Task: estimate the DLPNO-CCSD(T)/CBS//B3LYP-D4 plus ωB97M-V/SMD solvation result for the aqueous cleavage of the Si-Si bond of SiH(OH)-SiH2 in the ring SiH(OH)(SiH2)3 (a cluster model of amorphous silicon) by HF2⁻ (3 additional explicit water molecules, 1 M etchant, associative mechanism) (remark: this method missed its lab check).
Answer: relative Gibbs energy of the pre-reactive complex (25 °C, separated reactants as zero) 26.8 kJ mol⁻¹, Gibbs energy of activation Δ‡G for TS1 measured from the isolated reactants (formation of the Si-F bond, 25 °C) 50.8 kJ mol⁻¹, ΔG for forming the first intermediate, an adduct, from the separate reactants at 25 °C 25.3 kJ mol⁻¹, Gibbs free energy of TS2 (Si–Si bond cleavage) relative to the separated reactants at 25 °C 31.3 kJ mol⁻¹, Gibbs free energy of the second intermediate (bond cleaved, new group on the central atom) relative to the separated reactants at 25 °C 3.4 kJ mol⁻¹ and TS3 Gibbs energy vs. free reactants (2 H transfers, 25 °C) 18.1 kJ mol⁻¹